First-principles data

| Compound | Space group | Case | Theory | Calculated minimum direct band gap [eV] |
|---|---|---|---|---|
| ordered Sn₀.₅Ge₀.₅O₂ | Cmmm | [001]–[010] shear strain: +3.6% | DFT (PBE) | 1.027 |
| MgHgZnS3 | P3m1 | -1.6% biaxial strain in the (0001) plane | DFT (PBEsol) | 0.856 |